{"formula": "TaWV₂S₈", "sg": "Pmm2, No. 25", "case": "+1.6% biaxial strain in the (010) plane", "xc": "r2SCAN+D3(BJ)", "maximum distance from V to its first-shell neighbors [Å]": 2.420, "strain perpendicular to the (010) plane [%]": -0.520}
{"formula": "Sc3AlO", "sg": "P63/mmc", "xc": "DFT (PBEsol)", "electron-phonon resistivity at 300 K [μΩ-cm]": 90.3}
{"formula": "AgCuZnSiSe₄", "sg": "I4̄, No. 82", "xc": "DFT (PBEsol)", "remark": "without LO-TO splitting", "ω_max(Γ) [cm⁻¹]": 392}
{"formula": "ZrSc₃Fe₂Pd₂", "sg": "I4mm, No. 107", "xc": "PET-OMat-S (machine-learned potential)", "transverse sound velocity vt of the polycrystalline aggregate [km s⁻¹]": 2.571, "elastic-constant Debye temperature TD [K]": 335.1}